V3Ge0.25Al0.75 in Pm-3n, #223, randomly mixed alloy by DFT (r2SCAN) => volume 14 Å³ per atom
gallium monoarsenide (GaAs), vacancy–S complex (VGa–SAs) by hybrid DFT (HSE06) => net spin moment (charge -1) 1 μB, net spin moment (charge -2) 0 μB
Cs2C2O4 in P21/c, interstitial H by hybrid DFT (HSE06) => transition level above valence band (+1/-1) 3.14 eV, transition level below conduction band (+1/-1) 2.78 eV
Co2PdNb4Se12 in C2/m by r²SCAN+rVV10 => exfoliation energy 22.6 meV/Å², exfoliation energy 74 meV/atom, layer work function 5.48 eV, layer thickness between outermost nuclei 5.20 Å, layer spacing in the crystal 6.51 Å